DFT results

elemental silicon (Fd-3m, cubic), Ti on an interstitial site at the Shockley partial with a 30° angle between Burgers vector and dislocation line, Burgers vector 1/6⟨112⟩, line along ⟨110⟩, glide plane (111), core structure: glide set, with its core atoms paired along the line, one defect per 15.4 Å of line by HSE06 on r2SCAN geometries (remark: the same calculation in r2SCAN missed its lab check) => defect–dislocation interaction energy, attraction counted as positive, Fermi energy 0.16 eV above the valence band edge 0.22 eV, defect–dislocation interaction energy, attraction counted as positive, Fermi energy 1.11 eV above the valence band edge 0.19 eV